{"formula": "Ba8Cu3(HAsO4)(AsO4)6(SO4)", "sg": "P1", "xc": "r²SCAN+U", "shear modulus [GPa]": 19, "Young's modulus [GPa]": 50}
{"formula": "VW2ReO12", "sg": "P-1", "xc": "DFT-r2SCAN", "shear modulus [GPa]": 46, "Young's modulus [GPa]": 100}
{"formula": "Sc11W5O32", "sg": "P2", "xc": "r²SCAN+U", "shear modulus [GPa]": 74, "Young's modulus [GPa]": 197}
{"formula": "Ni2CuGa", "sg": "P-3m1", "xc": "DFT-r2SCAN", "shear modulus [GPa]": 80, "Young's modulus [GPa]": 209}
{"formula": "KLa7Pt2Rh2Te6", "sg": "P-3m1", "xc": "r²SCAN+D4", "shear modulus [GPa]": 19, "Young's modulus [GPa]": 52}
{"formula": "SrCaZr10Bi2N5", "sg": "Imm2", "xc": "DFT-r2SCAN", "shear modulus [GPa]": 51, "Young's modulus [GPa]": 130}
{"formula": "Ti3Ta13Hg4", "sg": "Pmm2", "xc": "DFT-PBEsol", "shear modulus [GPa]": 46, "Young's modulus [GPa]": 125}
{"formula": "ZrIr2SnSb2", "sg": "P-4m2", "xc": "r²SCAN+rVV10", "shear modulus [GPa]": 46, "Young's modulus [GPa]": 126}
{"formula": "InSnF7", "sg": "P21", "xc": "r²SCAN+rVV10", "shear modulus [GPa]": 38, "Young's modulus [GPa]": 92}
{"formula": "Ba2Cu2Te", "sg": "R-3m", "xc": "DFT-PBEsol", "shear modulus [GPa]": 18, "Young's modulus [GPa]": 46}
{"formula": "SrAu2BiSb", "sg": "P21/m", "xc": "r²SCAN+rVV10", "shear modulus [GPa]": 21, "Young's modulus [GPa]": 58}
{"formula": "CaYNiGa3", "sg": "I-4m2", "xc": "DFT-r2SCAN", "shear modulus [GPa]": 38, "Young's modulus [GPa]": 96}